Within DFT-r2SCAN, MgSeO4 [Cmcm, #63] is found to have a mean net atomic charge of Mg from Bader analysis of 1.79 e, a mean net atomic charge of Se from Bader analysis of 3.04 e and a mean net atomic charge of O from Bader analysis of -1.21 e. YCo3Si2 [P6/mmm] was studied in DFT-r2SCAN, where its mean net atomic charge of Y from Bader analysis equals 1.73 e, its mean net atomic charge of Co from Bader analysis equals -0.65 e and its mean net atomic charge of Si from Bader analysis equals 0.10 e.